Simulation summary

AgAlS₃SnTe (space group P1); DFT (LDA) (remark: doubtful: it includes the strain energy of another functional's geometry); formation energy from the elements: -0.51 eV atom⁻¹
TaIrGe (space group P-62m); DFT (r2SCAN); formation energy from the elements: -0.40 eV atom⁻¹
zirconium indium nitride Zr₂InN (space group R-3m); DFT (PBEsol); formation energy from the elements: -1.21 eV atom⁻¹
intermetallic Au₂CuSn (space group R3m); PET-OMAD-S (machine-learned potential); formation energy from the elements: -0.03 eV atom⁻¹
Al₆O₁₂Te (space group R-3); DFT (r2SCAN); formation energy from the elements: -2.73 eV atom⁻¹
strontium gold bismuth antimonide Sr₄Au₄BiSb₃ (space group P-43m); r2SCAN+SOC (remark: doubtful: it includes the strain energy of another functional's geometry); formation energy from the elements: -0.85 eV atom⁻¹
iron tantalum germanide Fe₂TaGe (space group Fm-3m); DFT (r2SCAN); formation energy from the elements: -0.03 eV atom⁻¹
PRb₃Te₄ (space group I-43m); DFT (r2SCAN); formation energy from the elements: -0.75 eV atom⁻¹
indium arsenate (space group Cmmm); RPA@r2SCAN; formation energy from the elements: -1.53 eV atom⁻¹; vs experiment: InAsO4 (phase not stated): formation enthalpy -233.8 kcal/mol (298 K)
intermetallic NbRu₅ (space group P-62m); PET-OMAD-S (machine-learned potential); formation energy from the elements: -0.05 eV atom⁻¹
calcium aluminum nitride Ca₆Al₂N (space group C2/m); MACE-MPA-0 (machine-learned potential); formation energy from the elements: -0.40 eV atom⁻¹
strontium copper zinc oxide Sr₂CuZnO₄ (space group P4/mmm); DFT (PBEsol); formation energy from the elements: -1.85 eV atom⁻¹
intermetallic Ta₂NbAu₆ (space group R-3m); hybrid DFT (HSE06); formation energy from the elements: -0.08 eV atom⁻¹
Au₂CdSeSnTe₃ (space group Cm); DFT (PBEsol); formation energy from the elements: -0.13 eV atom⁻¹
CdSnN2 (space group I-42d); hybrid DFT (HSE06); formation energy from the elements: 0.26 eV atom⁻¹
Cd₆STe₅ (space group I222); DFT (r2SCAN); formation energy from the elements: -0.50 eV atom⁻¹
Co2NbSi2 (space group I4/mmm); DFT (LDA); formation energy from the elements: -0.66 eV atom⁻¹
LaMnGe (space group P4/nmm); SevenNet-0 (machine-learned potential); formation energy from the elements: -0.47 eV atom⁻¹
CIn₂O (space group I-42d); hybrid DFT (HSE06); formation energy from the elements: -0.16 eV atom⁻¹
rubidium sodium iodide Rb₃Na₂I₅ (space group Immm); DFT (PBEsol); formation energy from the elements: -1.53 eV atom⁻¹
In2AlGaSe6 (space group P1); MS2 (remark: doubtful: it includes the strain energy of another functional's geometry); formation energy from the elements: -0.65 eV atom⁻¹
Ge₂PbSn₃ (space group I-4m2); hybrid DFT (HSE06); formation energy from the elements: 0.11 eV atom⁻¹
AsB₃PSb (space group P3m1); N12; formation energy from the elements: 0.04 eV atom⁻¹
intermetallic Ta₄Nb₄CoRu (space group Cmmm); PET-OMat-S (machine-learned potential); formation energy from the elements: -0.13 eV atom⁻¹
In4BP5 (space group R3m); hybrid DFT (HSE06); formation energy from the elements: -0.08 eV atom⁻¹
AsMg₂PSr (space group P3m1); hybrid DFT (HSE06); formation energy from the elements: -1.09 eV atom⁻¹
magnesium zinc telluride MgZn₃Te₄ (space group P3m1); DFT (LDA); formation energy from the elements: -0.50 eV atom⁻¹
Cd2HgS3 (space group P63mc); r2SCAN+rVV10; formation energy from the elements: -0.64 eV atom⁻¹
indium gallium arsenide InGa₂As₃ (space group C222); DFT (r2SCAN); formation energy from the elements: -0.42 eV atom⁻¹
GeN₈Sc₆Zn (space group P-42m); r2SCAN+D3(BJ); formation energy from the elements: -1.44 eV atom⁻¹
AsOYZn (space group R-3m); r2SCAN+D3(BJ); formation energy from the elements: -2.06 eV atom⁻¹
Pb4HgSe2Te3 (space group R3m); r2SCAN-L; formation energy from the elements: -0.45 eV atom⁻¹